r²SCAN+rVV10 run on BiPb3Te2 [#139] finished: shear modulus = 23 GPa, Young's modulus E = 59 GPa
r²SCAN+rVV10 run on AlGeAs [#44] finished: shear modulus = 46 GPa, Young's modulus E = 114 GPa